* MnCrF5 (C2/c): r2SCAN+U elongation ratio of the Wulff shape 1.27, flatness of the Wulff construction 1.05, fraction of the Wulff shape covered by the predominant {hkl} family 48 %, area-averaged γ of the equilibrium crystal shape (ECS) 0.63 J m-2, energy of formation of a 5 nm nanocrystal -2.922 eV per atom, Wulff shape sphericity Ψ 0.88
* ordered Cs0.75Na0.25Te (Immm): r2SCAN+rVV10 mean atomic volume 48.0 Å3/atom
* In4PtLi (I4/mcm): r2SCAN+rVV10 formation enthalpy -0.41 eV per atom
* ZnNa3Sb3 (C2/m): r2SCAN+rVV10 mean atomic volume 26.9 Å3/atom
* SnB2O3F2 (P31m): r2SCAN+rVV10 incompressibility 75 GPa
* AlRh4Ge3 (R3): r2SCAN meta-GGA magnetic moment 0.00 μB/atom
* α-KErW: r2SCAN meta-GGA incompressibility 107 GPa
* Sr7AgZr8B16O48 (P-1): r2SCAN0 (remark: the magnetic order is undecided) maximum local magnetic moment 0.58 μ_B, J_s 0.01 T
* pyroxene MnSrGe2O6(11-1) surface: r2SCAN+U surface energy σ 0.95 J m-2
* Bi8Ni8MoY7 (F-43m): HSE06 hybrid DFT theoretical bandgap 0.16 eV
* PdCo2Te6 (P-31m): r2SCAN+rVV10 G-modulus 24 GPa, Young's modulus (Y) 63 GPa
* β-anhydrous magnesium sulfate: HSE06 hybrid DFT theoretical minimum direct energy gap 7.95 eV
* SrB2S4 (P21/c): HSE06 hybrid DFT theoretical minimum direct energy gap 3.79 eV, theoretical fundamental gap including spin–orbit effects 3.79 eV
* Sc3InS6 (C2/c): r2SCAN+rVV10 incompressibility 61 GPa
* Sr3(BO3)2 (strontium orthoborate) (Pnnm), H_i: derived from the study of a defect (r2SCAN, against HSE06's band edges), and from the study of self-trapping (r2SCAN, with the carrier's self-interaction removed) energy to replace an electron hole with H⁺ -0.59 eV
* CaCs2H4 (I4/mmm), gap: HSE06: the Bethe-Salpeter equation (on r2SCAN's bands, from HSE06's gap) optical gap (first bright exciton, based on the HSE06 fundamental gap) 3.24 eV